Computed values

monoclinic zirconium oxide in No. 14, Cl–C defect pair (Cl_O–C_O), charge -2, spin 1/2, on the O site with 4 Zr at a mean 2.21 Å and the O site with 3 Zr at a mean 2.09 Å, about C1 symmetry, nucleus: Zr with 7 O at 2.06 to 2.29 Å, 5.55 Å from the atom with the most spin / DD-PBE0 on HSE06 geometries (remark: hardly checked against measurements for such a metal; the orbital term is left out, and may be large; the isotropic part lacks core polarization) / anisotropic component (A∥ − A_iso)/2 of the ⁹¹Zr hyperfine tensor: 0.34 MHz
ordered Hf0.5Zr0.5O2 in No. 7, W–Al defect pair (W_Hf–Al_Hf), polar orthorhombic phase, Hf and Zr in alternate (001) planes, charge -1, spin 1, about C1 symmetry, nucleus: Zr with 7 O at 2.02 to 2.34 Å, 3.41 Å from the atom with the most spin / PBEsol on HSE06 geometries (remark: hardly checked against measurements for such a metal; the isotropic part lacks core polarization) / anisotropic component (A∥ − A_iso)/2 of the ⁹¹Zr hyperfine tensor: 0.22 MHz